DFT results

formula & symmetry & functional & result \\
\hline
Au$_{6}$GaZn$_{5}$ & Cmmm, #65 & r2SCAN meta-GGA & E$_{f}$ -0.19 eV atom⁻¹ \\
NbMo5 & Cmmm & r2SCAN meta-GGA & reflectance at a wavelength of 450 nm 60 %; reflectance at a wavelength of 550 nm 59 %; reflectance at a wavelength of 633 nm 61 %; reflectance at a wavelength of 650 nm 61 % \\
Cl$_{6}$NpPbRb & P$\bar{3}$1c, #163 & r²SCAN+U & volume 36.6 Å3/atom \\
BGeTa$_{2}$ & P6$_{3}$/mmc, #194 & r2SCAN meta-GGA & reflection dip wavelength λ$_{dip}$ 550 nm; dip reflectance 44 % \\
Yb4Ge3O9F6 & Cmcm & r2SCAN meta-GGA & Ge 4p electron count per atom (filled states) 1.0; centroid of the occupied Ge 4p PDOS (E$_{VBM}$ = 0) -4.09 eV; O 2p electron count per atom (filled states) 5.0; centroid of the occupied O 2p PDOS (E$_{VBM}$ = 0) -2.28 eV; F 2p electron count per atom (filled states) 5.6; centroid of the occupied F 2p PDOS (E$_{VBM}$ = 0) -3.53 eV \\
tetragonal InNi$_2$Nd$_2$ & P4/mbm & r2SCAN meta-GGA & L* 80; redness (a*) -2; CIE b* 2; C*$_{ab}$ 3 \\
CaYbBr4 & Cmmm & r²SCAN+rVV10 & average Bader volume per Ca atom 13.8 Å³; average Bader volume per Yb atom 17.1 Å³; average Bader volume per Br atom 41.6 Å³ \\
CaPdAgZn & R3m & r2SCAN meta-GGA & reflectance at a wavelength of 450 nm 45 %; reflectance at a wavelength of 550 nm 65 %; reflectance at a wavelength of 633 nm 68 %; reflectance at a wavelength of 650 nm 68 % \\
Rb2K2Hg2O & C2/m & r2SCAN meta-GGA & real part of the relative permittivity at 633 nm 1.4; imaginary permittivity ε″ at 633 nm 3.7 \\
Cu$_{12}$GeZn$_{3}$ & P4/mmm, #123 & r2SCAN meta-GGA & imaginary part of the interband dielectric function at 3 eV 7.9; imaginary part of the interband dielectric function at 5 eV 6.2 \\
Ti6MnRh5 & Cmmm & r2SCAN meta-GGA & net magnetization 0.025 T; degree of spin polarisation at the Fermi energy 6 % \\
HfS$_{4}$Sn & C2/m, #12 & r²SCAN+rVV10 & elastic modulus c$_{11}$ 33.6 GPa; elastic modulus c$_{12}$ 16.3 GPa; elastic modulus c$_{13}$ 25.8 GPa; elastic modulus c$_{22}$ 147 GPa; elastic modulus c$_{23}$ 25.0 GPa; elastic modulus c$_{33}$ 88.3 GPa \\